Relaxed structures from a DFT study of As on Al's site at the As core of the 30° Shockley partial in AlAs (F-43m)

They can include metastable forms and reference structures, such as a clean host or a free molecule. Learned potentials proposed many of the starting structures, and made any amorphous part.

The defect in the dipole's cell (Al287As289, charge -2), relaxed in r2SCAN:
576
Lattice="21.4726 -19.6914 0.9582 20.3661 19.6914 -0.876 0 0 16.0645" pbc="T T T"
As 12.508 9.392 -0.393
Al 14.842 10.214 -0.264
Al 28.774 10.248 -0.295
As 17.214 6.13 -0.223
As 24.192 6.134 -0.177
Al 19.538 6.947 -0.182
Al 26.503 6.953 -0.226
As 19.513 9.405 -0.188
As 26.47 9.406 -0.222
Al 21.835 10.225 -0.176
As 14.87 12.681 -0.232
Al 24.153 13.508 -0.151
As 21.836 12.682 -0.131
Al 17.203 13.502 -0.149
As 17.26 15.962 -0.054
As 24.173 15.962 -0.06
Al 19.591 16.801 -0.022
Al 12.981 -2.914 0.226
Al 26.908 -2.865 0.211
As 31.691 -3.602 0.364
Al 10.748 -6.298 0.492
Al 31.671 -6.089 0.464
As 10.763 -3.896 0.535
As 8.402 -7.007 0.625
Al 6.114 -2.879 0.774
Al 34.045 -2.822 0.828
As 6.111 -0.423 1.027
Al 3.882 0.434 1.031
As 41.224 -0.426 1.087
Al 38.943 0.411 1.141
As 34.21 -0.377 1.232
As 4.218 2.884 1.229
Al 6.598 3.646 1.307
As 6.653 6.121 1.379
Al 34.543 3.753 1.488
As 34.585 6.201 1.531
Al 9.007 6.894 1.519
As 11.419 2.781 1.632
As 32.235 3.024 1.64
Al 11.344 10.249 1.591
As 13.699 6.115 1.684
Al 29.956 7.012 1.667
As 29.942 9.452 1.692
Al 13.742 3.647 1.751
Al 27.725 3.685 1.828
As 20.71 6.131 1.832
As 27.665 6.144 1.776
Al 16.029 6.938 1.772
Al 23.026 6.949 1.83
As 16.018 9.402 1.757
As 22.994 9.404 1.828
Al 18.346 10.221 1.818
Al 25.31 10.222 1.795
As 25.299 12.672 1.839
As 30.083 -0.43 1.915
Al 11.717 0.344 1.95
As 18.463 2.858 1.863
As 25.423 2.858 1.887
Al 20.777 3.674 1.885
As 18.359 12.682 1.861
Al 20.683 13.506 1.886
As 9.512 -0.674 2.019
As 16.307 -0.423 1.989
As 23.261 -0.423 2.025
Al 18.604 0.402 1.992
Al 25.564 0.402 1.996
As 20.722 15.964 1.978
Al 23.041 16.805 1.967
As 18.741 -16.816 2.218
Al 21.058 -15.984 2.182
Al 21.141 -6.149 2.24
As 14.149 -3.708 2.246
As 21.085 -3.692 2.164
Al 16.439 -2.876 2.167
Al 23.4 -2.877 2.168
As 21.137 -13.523 2.252
Al 16.527 -12.687 2.315
Al 23.463 -12.705 2.26
As 16.532 -10.233 2.339
As 23.49 -10.244 2.278
Al 18.846 -9.42 2.285
Al 25.82 -9.436 2.323
As 18.827 -6.963 2.262
As 25.813 -6.973 2.286
Al 14.187 -6.164 2.327
As 28.099 -3.694 2.259
Al 30.421 -2.833 2.3
Al 32.213 0.671 2.305
As 30.498 -10.305 2.446
Al 28.142 -6.154 2.354
Al 11.908 -9.475 2.468
As 11.906 -7.047 2.491
As 32.838 -6.957 2.503
Al 9.579 -3.064 2.519
Al 7.244 -6.198 2.653
Al 35.181 -6.167 2.725
As 7.244 -3.761 2.736
As 35.235 -3.704 2.818
Al 37.588 -2.89 2.923
As 2.747 -0.423 3.01
Al 7.469 0.337 2.996
As 37.804 -0.434 3.137
Al 0.486 0.422 3.053
Al 35.507 0.371 3.23
As 7.806 2.793 3.309
As 35.657 2.854 3.456
Al 10.183 3.565 3.59
As 10.178 6.06 3.563
Al 33.432 7.014 3.56
As 12.512 9.408 3.624
Al 31.144 3.833 3.681
As 31.103 6.265 3.675
Al 12.505 6.926 3.67
Al 28.782 10.252 3.717
As 14.957 2.852 3.791
As 28.89 2.862 3.825
As 17.217 6.134 3.794
As 24.193 6.135 3.837
Al 19.54 6.948 3.835
Al 26.504 6.962 3.788
As 19.518 9.407 3.827
As 26.473 9.415 3.793
Al 14.846 10.227 3.754
Al 21.839 10.228 3.841
As 14.868 12.694 3.788
As 21.949 2.857 3.904
Al 17.275 3.675 3.852
Al 24.256 3.678 3.887
As 21.843 12.685 3.883
Al 17.203 13.508 3.873
Al 24.162 13.513 3.861
As 24.195 15.968 3.942
As 12.871 -0.444 4.008
As 19.773 -0.417 4.018
As 26.697 -0.423 4.033
Al 15.143 0.395 3.985
Al 22.077 0.4 4.012
Al 28.997 0.384 3.959
As 17.255 15.968 3.974
Al 19.589 16.804 4.004
As 22.2 -16.808 4.184
Al 17.592 -15.994 4.242
Al 24.539 -15.981 4.197
As 17.599 -3.689 4.189
As 24.581 -3.699 4.198
Al 12.975 -2.894 4.249
Al 19.904 -2.872 4.157
Al 26.901 -2.871 4.235
As 17.666 -13.529 4.308
As 24.621 -13.519 4.269
Al 19.982 -12.707 4.269
Al 26.967 -12.727 4.334
As 26.997 -10.255 4.341
As 20.003 -10.245 4.29
Al 22.324 -9.429 4.284
As 15.347 -6.961 4.338
As 22.311 -6.969 4.256
Al 24.634 -6.156 4.28
Al 17.656 -6.144 4.267
Al 15.371 -9.414 4.356
Al 29.335 -9.443 4.432
As 29.347 -6.96 4.384
As 31.704 -3.595 4.376
As 13.064 -10.235 4.475
Al 10.737 -6.221 4.498
Al 31.675 -6.087 4.477
As 10.726 -3.798 4.523
As 8.41 -6.999 4.636
Al 6.143 -2.875 4.778
Al 34.08 -2.855 4.832
Al 32.279 0.671 4.895
As 6.204 -0.417 4.958
Al 3.949 0.424 4.994
As 41.199 -0.423 5.141
Al 38.908 0.409 5.191
As 4.238 2.88 5.231
As 34.411 -0.447 5.271
Al 6.618 3.641 5.307
As 6.66 6.12 5.385
Al 34.564 3.759 5.487
As 34.593 6.207 5.544
Al 9.004 6.919 5.54
As 11.432 2.804 5.647
Al 11.346 10.258 5.609
As 32.276 3.002 5.661
As 13.707 6.13 5.701
Al 29.953 7.034 5.7
As 29.939 9.476 5.719
As 9.452 -0.563 5.811
Al 13.746 3.662 5.766
Al 27.718 3.695 5.817
As 20.714 6.135 5.849
As 27.663 6.155 5.789
Al 16.035 6.948 5.788
Al 23.031 6.954 5.846
As 16.025 9.411 5.771
As 23.001 9.41 5.844
Al 18.354 10.227 5.833
Al 25.317 10.234 5.812
As 18.465 2.862 5.88
As 25.418 2.863 5.898
Al 20.78 3.677 5.903
As 18.372 12.687 5.875
As 25.31 12.686 5.853
Al 20.698 13.513 5.901
As 16.303 -0.413 6.025
As 23.241 -0.424 6.035
As 30.275 -0.365 5.959
Al 11.638 0.35 5.989
Al 18.603 0.406 6.013
Al 25.535 0.404 6.018
As 20.751 15.972 5.99
Al 23.079 16.811 5.977
As 18.734 -16.817 6.237
Al 21.055 -15.986 6.202
As 21.08 -3.693 6.176
Al 16.424 -2.868 6.189
Al 23.394 -2.878 6.183
As 21.137 -13.524 6.271
Al 16.532 -12.682 6.33
Al 23.464 -12.704 6.279
As 23.494 -10.241 6.295
Al 18.847 -9.418 6.301
Al 25.825 -9.429 6.336
As 18.824 -6.962 6.275
As 25.823 -6.964 6.301
Al 21.139 -6.149 6.255
As 14.129 -3.694 6.276
As 28.125 -3.673 6.272
Al 30.451 -2.797 6.313
As 16.534 -10.228 6.353
Al 14.176 -6.145 6.35
Al 28.155 -6.141 6.368
As 30.497 -10.288 6.465
Al 11.893 -9.416 6.494
As 11.874 -6.97 6.522
As 32.837 -6.951 6.521
Al 9.548 -2.858 6.496
Al 7.255 -6.175 6.662
As 7.266 -3.739 6.744
Al 35.179 -6.163 6.751
As 35.223 -3.7 6.86
Al 37.575 -2.881 6.95
Al 7.551 0.372 6.936
As 2.847 -0.416 7.015
Al 0.561 0.417 7.062
As 37.752 -0.422 7.194
Al 35.457 0.434 7.314
As 7.805 2.827 7.326
As 35.657 2.894 7.482
Al 10.181 3.591 7.585
As 10.181 6.081 7.579
Al 33.427 7.015 7.569
As 12.516 9.416 7.641
Al 31.121 3.77 7.672
As 31.113 6.22 7.679
Al 12.509 6.936 7.685
Al 28.782 10.283 7.738
As 14.96 2.861 7.806
As 28.855 2.888 7.831
As 17.221 6.139 7.81
Al 26.508 6.969 7.806
As 19.523 9.414 7.844
As 26.479 9.426 7.811
Al 14.852 10.228 7.769
As 14.878 12.692 7.802
Al 29.029 0.437 7.91
As 21.958 2.861 7.92
Al 17.28 3.679 7.869
Al 24.266 3.685 7.904
As 24.198 6.143 7.855
Al 19.545 6.955 7.851
Al 21.846 10.236 7.857
As 21.856 12.695 7.9
Al 17.212 13.509 7.884
Al 24.177 13.525 7.879
As 12.822 -0.425 8.031
As 19.796 -0.418 8.024
As 26.729 -0.412 8.019
Al 15.114 0.406 8.014
Al 22.091 0.404 8.029
As 17.274 15.968 7.98
As 24.221 15.982 7.965
Al 19.609 16.804 8.012
As 22.218 -16.81 8.194
Al 24.557 -15.989 8.203
As 17.599 -3.691 8.2
As 24.587 -3.692 8.209
Al 19.905 -2.873 8.17
Al 26.91 -2.864 8.242
Al 17.601 -15.986 8.264
As 17.67 -13.523 8.325
As 24.628 -13.525 8.283
Al 19.986 -12.703 8.287
Al 26.969 -12.723 8.339
As 20.007 -10.242 8.305
Al 22.327 -9.425 8.3
As 15.345 -6.963 8.35
As 22.315 -6.965 8.269
Al 24.638 -6.152 8.293
Al 17.654 -6.146 8.28
Al 12.947 -2.869 8.278
As 26.998 -10.252 8.353
Al 15.368 -9.415 8.37
As 29.344 -6.957 8.403
As 31.691 -3.601 8.397
As 13.055 -10.225 8.482
Al 29.334 -9.437 8.452
Al 10.702 -6.103 8.532
Al 31.672 -6.088 8.497
As 10.649 -3.647 8.556
As 8.406 -6.966 8.657
Al 6.181 -2.874 8.792
Al 34.045 -2.823 8.861
As 6.361 -0.416 8.954
Al 4.064 0.415 9.015
As 41.251 -0.425 9.136
Al 38.962 0.411 9.184
As 4.251 2.879 9.246
As 34.205 -0.379 9.266
Al 6.611 3.678 9.31
As 6.659 6.147 9.399
Al 34.543 3.754 9.517
As 11.42 2.812 9.646
As 34.587 6.202 9.554
Al 9.007 6.924 9.56
Al 11.348 10.259 9.628
As 32.235 3.025 9.672
As 13.707 6.13 9.718
Al 29.959 7.031 9.698
As 29.942 9.476 9.724
Al 13.746 3.661 9.778
As 27.669 6.155 9.807
Al 16.036 6.949 9.804
As 16.026 9.412 9.789
Al 18.354 10.231 9.85
Al 25.322 10.245 9.829
As 30.081 -0.43 9.947
As 18.475 2.866 9.892
As 25.427 2.864 9.918
Al 20.787 3.683 9.916
Al 27.728 3.693 9.859
As 20.719 6.141 9.865
Al 23.035 6.961 9.862
As 23.006 9.418 9.861
As 18.372 12.692 9.893
As 25.321 12.699 9.875
Al 20.699 13.517 9.917
As 16.355 -0.417 10.005
As 23.265 -0.42 10.048
Al 11.639 0.371 10.028
Al 18.639 0.409 10.011
Al 25.568 0.406 10.023
As 20.754 15.976 10.008
Al 23.083 16.815 9.993
Al 21.07 -15.988 10.215
As 21.087 -3.691 10.189
Al 16.428 -2.87 10.199
Al 23.401 -2.875 10.197
As 18.751 -16.816 10.25
As 21.143 -13.526 10.285
Al 16.529 -12.686 10.345
Al 23.469 -12.708 10.292
As 23.493 -10.246 10.311
Al 18.848 -9.419 10.314
As 18.828 -6.963 10.286
As 25.815 -6.973 10.317
Al 21.142 -6.148 10.269
As 14.128 -3.696 10.281
As 28.099 -3.693 10.292
Al 30.421 -2.833 10.332
Al 32.21 0.672 10.337
As 16.535 -10.232 10.364
Al 25.823 -9.435 10.352
Al 28.143 -6.153 10.387
Al 14.177 -6.145 10.361
As 30.499 -10.283 10.485
Al 11.887 -9.393 10.496
As 11.861 -6.937 10.523
As 32.841 -6.95 10.537
Al 7.266 -6.154 10.692
Al 9.588 -2.833 10.677
Al 35.184 -6.162 10.758
As 7.289 -3.711 10.782
As 35.238 -3.7 10.85
Al 37.593 -2.888 10.953
As 2.881 -0.411 11.015
Al 7.512 0.41 11.01
Al 0.579 0.414 11.071
As 9.712 -0.472 11.178
As 37.803 -0.433 11.165
Al 35.506 0.372 11.258
As 7.767 2.862 11.336
As 35.66 2.854 11.483
Al 10.154 3.566 11.583
As 10.179 6.063 11.601
Al 33.43 7.018 11.574
Al 31.143 3.835 11.711
As 31.103 6.268 11.702
Al 12.505 6.925 11.702
As 12.514 9.407 11.659
As 14.984 2.862 11.812
As 17.225 6.144 11.826
Al 26.509 6.972 11.819
As 26.48 9.427 11.826
Al 14.847 10.227 11.786
Al 28.788 10.271 11.753
As 14.871 12.695 11.82
As 13.041 -0.436 11.938
As 21.956 2.861 11.935
As 28.89 2.864 11.855
Al 17.297 3.689 11.882
Al 24.261 3.683 11.918
As 24.199 6.142 11.869
Al 19.547 6.957 11.867
As 19.522 9.414 11.86
Al 21.844 10.235 11.873
As 21.85 12.693 11.917
Al 17.205 13.509 11.902
Al 24.17 13.521 11.897
As 19.798 -0.415 12.043
Al 15.27 0.422 12.022
Al 22.096 0.404 12.041
Al 28.996 0.385 11.991
As 17.261 15.97 12.002
As 24.206 15.978 11.987
Al 19.597 16.805 12.027
As 26.694 -0.421 12.065
As 22.222 -16.812 12.212
Al 24.56 -15.993 12.22
As 17.609 -3.693 12.208
As 24.58 -3.698 12.228
Al 19.913 -2.87 12.183
Al 17.596 -15.995 12.271
As 17.669 -13.53 12.337
As 24.63 -13.528 12.298
Al 19.985 -12.707 12.299
As 20.005 -10.245 12.319
Al 22.325 -9.428 12.315
As 22.311 -6.968 12.286
Al 24.635 -6.157 12.311
Al 17.661 -6.148 12.292
Al 12.985 -2.877 12.306
Al 26.901 -2.87 12.266
Al 26.968 -12.719 12.361
As 26.997 -10.248 12.373
Al 15.374 -9.417 12.38
As 15.353 -6.967 12.356
As 29.346 -6.955 12.42
As 31.704 -3.593 12.409
As 13.063 -10.229 12.47
Al 29.335 -9.436 12.472
Al 31.675 -6.085 12.512
Al 10.729 -6.143 12.584
As 8.417 -6.975 12.678
As 10.698 -3.696 12.672
Al 6.16 -2.873 12.816
Al 34.08 -2.853 12.863
Al 32.273 0.672 12.925
As 6.315 -0.415 13.006
As 41.222 -0.421 13.137
Al 4.03 0.415 13.058
Al 38.923 0.41 13.206
As 34.405 -0.445 13.298
As 4.238 2.879 13.273
Al 6.595 3.678 13.343
As 6.654 6.145 13.423
Al 34.564 3.758 13.511
As 34.592 6.205 13.561
Al 9.005 6.911 13.58
Al 11.345 10.254 13.643
As 11.421 2.749 13.652
As 32.276 3.003 13.69
As 13.69 6.09 13.731
Al 29.952 7.026 13.729
As 29.941 9.465 13.747
As 11.464 0.2 13.828
Al 13.766 3.612 13.795
Al 27.717 3.691 13.848
As 27.662 6.151 13.82
Al 16.023 6.93 13.819
As 16.016 9.396 13.803
Al 25.313 10.227 13.846
As 18.475 2.863 13.912
As 25.417 2.861 13.931
Al 20.787 3.68 13.935
As 20.716 6.136 13.881
Al 23.032 6.952 13.878
As 22.998 9.408 13.877
Al 18.346 10.219 13.865
As 18.364 12.68 13.906
As 25.301 12.677 13.893
Al 20.689 13.508 13.932
As 30.271 -0.365 13.991
Al 18.656 0.409 14.049
As 20.736 15.968 14.021
Al 23.059 16.809 14.012
As 16.378 -0.425 14.054
As 23.241 -0.424 14.073
Al 25.534 0.403 14.052
Al 21.063 -15.989 14.229
As 21.083 -3.693 14.206
Al 16.456 -2.881 14.216
Al 23.396 -2.878 14.215
As 18.74 -16.817 14.266
As 21.139 -13.526 14.3
Al 23.466 -12.706 14.306
As 23.493 -10.243 14.326
Al 18.848 -9.419 14.33
As 18.826 -6.963 14.303
As 25.822 -6.966 14.335
Al 21.14 -6.149 14.285
As 14.166 -3.717 14.296
As 28.123 -3.672 14.305
Al 30.45 -2.797 14.345
Al 16.533 -12.684 14.357
As 16.535 -10.231 14.38
Al 25.825 -9.432 14.371
Al 14.198 -6.168 14.378
Al 28.153 -6.139 14.403
As 30.498 -10.294 14.502
Al 11.906 -9.463 14.503
As 11.909 -7.031 14.522
As 32.836 -6.954 14.554
Al 7.245 -6.191 14.705
Al 35.178 -6.164 14.783
As 7.231 -3.754 14.805
Al 9.526 -2.925 14.769
As 35.223 -3.701 14.89
Al 37.574 -2.881 14.976
As 2.82 -0.417 15.027
Al 0.54 0.418 15.074
Al 7.326 0.365 15.14
As 37.753 -0.42 15.208
Al 35.457 0.437 15.338
As 7.746 2.816 15.357
As 35.655 2.897 15.511
As 9.495 -0.583 15.588
Al 10.151 3.494 15.632
As 10.175 6.012 15.601
Al 33.434 6.99 15.595
Al 31.119 3.763 15.703
As 31.113 6.211 15.709
Al 12.495 6.906 15.715
As 14.962 2.842 15.843
Al 29.026 0.434 15.944
As 28.853 2.884 15.863
Al 17.281 3.671 15.9
Al 24.263 3.679 15.937
As 12.867 -0.447 15.984
Al 15.155 0.388 16.003
As 21.956 2.857 15.955
As 19.797 -0.42 16.079
As 26.726 -0.414 16.055
Al 22.091 0.401 16.073
As 22.21 -16.81 16.229
Al 24.546 -15.986 16.241
As 17.614 -3.697 16.236
As 24.585 -3.693 16.243
Al 19.916 -2.875 16.206
Al 17.6 -15.986 16.293
As 24.624 -13.523 16.315
Al 19.984 -12.703 16.315
As 20.004 -10.241 16.336
Al 22.325 -9.426 16.331
As 22.312 -6.965 16.302
Al 17.663 -6.152 16.314
Al 24.636 -6.153 16.327
As 17.667 -13.522 16.356
Al 26.966 -12.726 16.385
As 26.996 -10.255 16.392
Al 15.373 -9.428 16.4
As 15.358 -6.976 16.382
As 29.343 -6.96 16.436
As 13.066 -10.258 16.5
Al 29.333 -9.441 16.486
